Task: estimate the HSE06 (partly with r2SCAN force constants) + T-matrix and Boltzmann transport result for a substitutional iodine impurity (I_Si) in diamond cubic silicon (charge +1, no free-carrier scattering, 1e20 defects/cm³) (remark: the same calculation in r2SCAN missed its lab check on dopants that give free carriers; rough, as its electronic state depends on the k-points).
Answer: lattice thermal conductivity at 200 K 77.3 W/(m K), lattice thermal conductivity at 400 K 47.7 W/(m K) and lattice thermal conductivity at 600 K 35.5 W/(m K)

Task: estimate the RPBE on rescaled r2SCAN geometries result for a free-standing 2.41 nm thick (0001) film of tungsten carbide (P-6m2) (17 atomic layers, both faces W-terminated, 300 K, current along [1-100]) (remark: not checked against measurements).
Answer: ballistic conductance per width 10.1 G₀/nm, ballistic conductance per cross-sectional area 0.322 ×10¹⁵ S/m², ratio to the bulk's ballistic conductance per area 1.17 and ratio to the bulk's conductivity (at the same constant relaxation time) 1.16

Task: estimate the DFT-r2SCAN result for interstitial fluorine (F_i) in bixbyite indium oxide (Ia-3) (charge -1, atom: F with 4 In at 2.23 to 2.44 Å and 6 O at 2.45 to 2.55 Å, part of the defect).
Answer: Bader charge of F (ground state) -0.81 e

Task: estimate the ωB97X-D3(BJ) result for the product complex of the gas-phase silylation Al(CH3CH(CH3)O)(CH3)2 + SiH4 → Al(SiH3)(CH3)2 + CH3CH(CH3)OH (singlet).
Answer: Al-O distance (bond that the reaction breaks) 1.98 Å, Al-O Mayer bond order (bond that the reaction breaks) 0.45, H-Si distance (bond that the reaction breaks) 3.89 Å, H-Si Mayer bond order (bond that the reaction breaks) 0.00, Al-Si distance (bond that the reaction forms) 2.47 Å and Al-Si Mayer bond order (bond that the reaction forms) 0.84